| crystal | space group | theory | remark | net magnetization [μB per atom] |
|---|---|---|---|---|
| Sc2Ag3LuS6 | P31m | DFT-r2SCAN | - | 0.00 |
| Sc6Se5 | C2/m | DFT-r2SCAN | - | 0.00 |
| Ni3SbAs | Amm2 | DFT-r2SCAN | - | 0.00 |
| 3R-WS2 | R3m | r2SCAN+D4 | - | 0.00 |
| Au2Cu | I4/mmm | DFT-r2SCAN | - | 0.00 |
| Ge2TeSe | C2/m | r2SCAN+rVV10 | - | 0.00 |
| Ga15Ir16Os16Ti16Ge | I-42m | DFT-r2SCAN | - | 0.00 |
| Sn3Zn2CdN6 | Pc | r2SCAN+rVV10 | - | 0.00 |
| Pd14Y5 | P-1 | DFT-r2SCAN | - | 0.00 |
| Ag42Rb5 | P-3 | r2SCAN+rVV10 | - | 0.00 |
| Al2GaGeSiAs3 | R3m | DFT-r2SCAN | - | 0.00 |
| Li3NbO4 | P2/c | DFT-r2SCAN | - | 0.00 |
| GaNbGe | Cmcm | BEEF-vdW | - | 0.00 |
| ZnGa2SnAs4 | I-42m | r2SCAN+rVV10 | - | 0.00 |
| Mg6AsP3 | Ia-3 | r2SCAN+rVV10 | - | 0.00 |
| ZnYC6 | P6/mmm | r2SCAN+D4 | the magnetic order is undecided | 0.04 |
| Y4PoTe5 | Fdd2 | r2SCAN+rVV10 | - | 0.00 |
| Sc4AsS4 | I4/m | DFT-r2SCAN | - | 0.00 |
| Zr12Cs4C9O6 | P-3 | r2SCAN+rVV10 | - | 0.00 |
| Pt3NiHgO8 | R-3m | r2SCAN+U | - | 0.00 |
| Lu2O2Se (lutetium oxyselenide) | P-3m1 | DFT-r2SCAN | - | 0.00 |
| ZnRh2Ni | Fm-3m | DFT-r2SCAN | - | 0.57 |
| AlCsTe2 | C2/c | r2SCAN+rVV10 | - | 0.00 |
| CsLiAl2Te2S2 | C2/m | r2SCAN+rVV10 | - | 0.00 |